Calculated properties

Calculations on SiGe:V (F-43m, [V] = 1.5×10²¹ cm⁻³, 6.25% of the Si sublattice) (chemically ordered alloy, periodic neutral impurities, r2SCAN lattice of the undoped host) with r2SCAN meta-GGA (remark: the same calculation in HSE06 missed its lab check) yield a SOC-induced change in optical effective mass (undoped host, rigid bands, same hole concentration) of 5 %.

Calculations on a F-on-N substitution paired with a Sc-on-Ga substitution (F_N–Sc_Ga) in GaN (gallium nitride) (q = 0) with r2SCAN meta-GGA (remark: such values missed their lab check, which had only other elements) yield a Ga 2p XPS binding energy shift from the pristine host (initial-state approximation, one atom 2.3 Å away from the defect center) of 0.49 eV, a Ga 2p XPS binding energy shift from the pristine host (initial-state approximation, one atom 2.4 Å away from the defect center) of -0.27 eV, a Ga 2p XPS binding energy shift from the pristine host (initial-state approximation, one atom 2.5 Å away from the defect center) of 0.59 eV, a Ga 2p XPS binding energy shift from the pristine host (initial-state approximation, one atom 3.1 Å away from the defect center) of 0.03 eV, a Ga 2p XPS binding energy shift from the pristine host (initial-state approximation, one atom 3.2 Å away from the defect center) of 0.02 eV and a Ga 2p XPS binding energy shift from the pristine host (initial-state approximation, one atom 3.6 Å away from the defect center) of 0.06 eV.